First-principles data

Compound  Symmetry  Case  Theory  Remark  Defect formation energy [eV]
CoSbS  P2₁3  Sb_Co×, 24-site supercell, all Δμ = 0 relative to the elemental phases  RPBE  doubtful: it includes the strain energy of another functional's geometry  4.71